Simulation summary

| Formula | Symmetry | Case | Functional | Remark | Result |
|---|---|---|---|---|---|
| gas-phase reaction Sn(nPr)4 → Sn(nPr)3 + nPr | - | - | a collision-limit estimate on PBE0-D3(BJ) | not checked against measurements | log10(k∞,max/s⁻¹) at 200 °C -7.7; log10(k∞,max/s⁻¹) at 300 °C -2.5; log10(k∞,max/s⁻¹) at 400 °C 1.1 |
| sinoite (Si2N2O) | - | V_{O}-V_{O} pair, energetically preferred configuration in each charge state | r²SCAN | not checked against measurements | relaxation volume for q = +2, E_F at the VBM -7.1 Å^3; Ω_rel for q = +2 with E_F at the conduction-band minimum 14.2 Å^3; linear strain dependence of the formation energy under in-plane biaxial tension on (001), defect charge +2, Fermi level pinned at the valence band edge 215 meV/%; linear coefficient of E_f(ε) for uniaxial stress in the [100] direction, ε > 0 in tension, charge state +2, ε_F at the VBM 235 meV/% |
| free-standing α-PbO2-type (Pbcn) GeO2(001) slab with 2 cation layers | - | clean slab, indexed to a 4.3 × 5.3 × 4.8 Å bulk cell | one-shot HSE06 on r2SCAN+rVV10 orbitals and geometries | not checked against measurements | relative energy of the corresponding bulk phase (bulk rutile, P42/mnm, taken as zero) 115 meV per cation |
| zircon (ZrSiO4) | - | H_{i}-H_{i} pair, energetically preferred configuration in each charge state | r²SCAN | the pair may not be bound; not checked against measurements | charge-state transition level (2+/0) referenced to the VBM 2.94 eV; pressure coefficient of ε(+2/0) − E_V -2 meV/GPa; pressure coefficient of the energy separation from the (+2/0) level up to the CBM 29 meV/GPa |
| interstitial Rh atom in organosilicate glass (SiCOH) with CH3:Si = 1:1 | - | averaged over the lowest-energy site in each cell | HSE06 on r2SCAN geometries | not checked against measurements; the glass is a bond-switching model | charge-state transition level (2+/1+) referenced to the VBM 0.92 eV; charge-state transition level (1+/0) referenced to the VBM 2.94 eV; acceptor ionization energy (0/1−) 5.07 eV |
| a-Al2O3 slab with 7.2 surface OH per nm² | - | tetrakis(dimethylamido)hafnium adsorbed on a full inhibitor layer of acetylacetone (enol) (bound by Hacac + OH* → C5H7O2* + H2O; 3.6 per nm²), slab cell with a surface area of 1.11 nm² | ωB97M-V//r2SCAN+rVV10 | not checked against measurements; includes a rearrangement of the surface; one patch of a glass that a learned potential made; the slab has a lower form | energy of molecular adsorption, with negative values meaning bound -0.86 eV |
| MoSi2 | I4/mmm, no. 139 | substrate-free layer, 2.96 nm thick, parallel to the (101) plane, slab of 30 atomic layers cleaved to leave Si 0.99 Å above the underlying Mo plane on each face | PBEsol + non-self-consistent spin-orbit coupling on rescaled r2SCAN geometries | - | density of states at the Fermi level 0.230 states/(eV atom) |
| antiperovskite La3InC | - | structure optimized with r2SCAN | LAK + Boltzmann transport with a constant mean free path | the same calculation in r2SCAN missed its lab check | low-field Hall coefficient R_0 at T = 295 K 7.51 ×10⁻¹⁰ m³/C |
| 4H-SiC | P63mc | vacancy of Si next to a vacancy of Si, on the quasi-cubic site of Si and the quasi-cubic site of Si, net spin 2 μB at charge 0 and 3 μB at charge -1 | DD-r2SCAN | the same atoms are lower as another defect; the spin is unsure; may be a broken-symmetry spin state; other motions may carry the capture; such barriers missed their lab check, and real ones can be far lower | ΔE_b for e⁻ capture (Marcus), initial charge state 0 0.88 eV |
| splitting of CHCHCH* into co-products C2H2* and CH* on the (111) face of nickel | - | - | RPBE//rev-vdW-DF2 | the saddle has no imaginary mode on a rigid slab; the barrier may be too low, as DFT didn't follow the whole path | intrinsic activation energy of the surface step, from the adsorbed reactant 0.81 eV |
| initially bare monoclinic HfO2(-111), after adsorbing 3.1 HBr per nm² | - | reaction HBr(g) → HBr(surface, split or whole), 1.31 nm² cell | r2SCAN+rVV10 | not checked against measurements; a rebuilt layer, which a real surface needn't reach | avg. reaction energy, zero to current coverage -2.09 eV; mean reaction energy between 1.5 nm⁻² and this coverage -1.90 eV |
| cyclo[CH(CH3)CH2CH2CH2CH2]* → cyclo[C(CH3)CH2CH2CH2CH2]* + H* on Al/Sc-terminated Al3Sc(111) | - | - | rev-vdW-DF2 | not checked against measurements | ΔE of reaction with adsorbates at infinite separation 0.39 eV |
| W(110)/wz-GaN(0001)/W(110) heterostructure under short-circuit conditions | - | 8 cation planes thick, bcc W strained to fit the film, single domain | PBEsol on r2SCAN+rVV10 geometries | not checked against measurements; an interface reacted; a band edge is near the Fermi level in r2SCAN+rVV10, so carriers may spill into the film | electric field in the film perpendicular to the interfaces (positive in the polarisation direction) 5.4 MV/cm |
| Mo | Im-3m | Sn on Mo's site next to a vacancy of Mo, in the lowest form on its migration path | PBEsol | this method missed its lab check | P_min, lowest principal value of the elastic dipole tensor P_ij (P > 0 for expansion) -7.5 eV; intermediate principal elastic dipole component (sign convention: positive = expansive) -2.4 eV; largest principal value of the elastic dipole tensor (positive for lattice expansion) -2.4 eV |
| gaseous AsH2Br | - | name: bromoarsine | ωB97M-V//ωB97X-D3(BJ) | not checked against measurements | adiabatic ionization energy 9.64 eV; adiabatic electron affinity 1.09 eV; vertical detachment energy of the anion 2.41 eV |
| the aqueous conversion of [Y(OH)3(H2O)4] (capped octahedral, singlet) to [Y(OH)3(H2O)3] (octahedral, singlet) | - | balanced by liquid water | ωB97M-V/SMD//B3LYP-D4 with 12 explicit outer waters and a learned potential's vibrations | not checked against measurements; unsure by about 10 kJ/mol | ΔG° at 25 °C 4.0 kJ mol⁻¹ |
| α-As2Te3 | C2/m, no. 12 | F_{i} center | DD-RSH-CAM | this charge state isn't settled | F–As nearest-neighbour bond length for charge +1 1.79 angstrom; F–Te nearest-neighbour bond length for charge -1 2.54 angstrom |
| AlN(10-10) with all Al on-top sites singly occupied by NH2 and all N on-top sites by H | - | band of the C-C stretch of CH3 bonded to C (mixed with the rock of CH3 bonded to C; one mode per cell) at the reacting site after the step N-H* + Hf(NEtMe)4 → N-Hf(NEtMe)3* + HNEtMe, A_cell = 0.9 nm² | rev-vdW-DF2 | the product may have lower forms | bond length averaged over the stretching bonds 1.534 angstrom |
| interstitial H in amorphous InGaZnO4 of low density (4.75 g/cm³) | - | mean over sites | HISS | a learned potential made the glass; not checked against measurements; some of its traps are shallow in r2SCAN, and may ionise in a larger cell | charge-state transition level (1+/1−) under the CBM -0.08 eV; E_CBM − ε(+1/-1), with any energy-lowering hop made in each charge state -0.07 eV |
| a-SiO2 slab with 4.1 surface OH per nm² | - | reaction O-H* + Ru(EtCp)2 → O-Ru(EtCp)* + EtCpH (Ru(EtCp)2 = bis(ethylcyclopentadienyl)ruthenium) at a full inhibitor layer of bis(dimethylamino)dimethylsilane (bound by SiMe2(NMe2)2 + H* → SiC4H12N* + C2H7N; 2.1 per nm²), less one molecule per cell,, 1.45 nm² supercell, gas pressure 10 Pa | transition-state theory on r2SCAN+rVV10 | not checked against measurements; one patch of a glass that a learned potential made; the reference layer relaxed to a lower form; the slab has a lower form; with estimated vibrations | Arrhenius activation energy referenced to the adsorbed state at 250 °C 2.23 eV; log10 of the prefactor of the reaction from the adsorbed state in s⁻¹ at 250 °C 11.1; log10 of the forward rate constant from the adsorbed state (s⁻¹) at 250 °C -10.4; log10(k_−1/s⁻¹) for the reverse step at 250 °C 6.3; activation energy from the local Arrhenius slope for gaseous product desorption at 250 °C 1.48 eV; log10 of the product desorption prefactor in s⁻¹ (250 °C) 17.7 |
| aqueous conversion of [Zn(C4H4O6)(OH)(H2O)3]⁻ (distorted trigonal bipyramidal, singlet, ligand bound by 1 carboxyl O, protonated at alcohol O ×2) to [Zn(C4H4O6)(OH)(H2O)]⁻ (trigonal bipyramidal, singlet, ligand bound by 1 alcohol OH and 2 carboxyl O, protonated at alcohol O and coordinated alcohol O) | - | balanced by liquid water; ligand, in any protonation state: L-tartrate | LC-ωPBE-D3(BJ)/SMD//B3LYP-D4 with no outer waters | not checked against measurements | ΔG° at 25 °C -27.4 kJ mol⁻¹ |
| clean Cu(111) compared with amorphous HfO2 with an OH density of 6.7 nm⁻² | - | initial uptake of (cyclopentadienyl)tris(dimethylamido)hafnium after the inhibitor iodoethane (100 Pa; a full layer wherever it stays), precursor gas at 10 Pa | transition-state theory on r2SCAN+rVV10 (no better than guessing on published processes) | this method missed its lab check on sticking probabilities; first steps on ideal surfaces, not a film's selectivity; one patch of a glass that a learned potential made; this approach missed its lab check on selectivity; uptake on HfO2 is rough | orders of magnitude by which uptake on Cu(111) is faster than on HfO2 at 350 °C 8.5 |
| pseudomorphic Ag on Hf(0001) | - | - | r2SCAN+rVV10 | - | equibiaxial mismatch strain ε_xx = ε_yy relative to the film's own fcc (111) (tensile > 0) 10.5 % |
| clean W(110) | - | reaction HfCp(NMe2)3 → C11H22HfN3* + H* (by C-H scission; HfCp(NMe2)3 = (cyclopentadienyl)tris(dimethylamido)hafnium) at a full inhibitor layer of butanal (bound by butanal → C4H7O* + ½ H2; 4.0 per nm²), less one molecule per cell,, 1.48 nm² supercell, gas pressure 10 Pa | transition-state theory on r2SCAN+rVV10 | not checked against measurements; other bonds change too; with estimated vibrations | log10(k_−1/s⁻¹) for the reverse step at 250 °C -2.8 |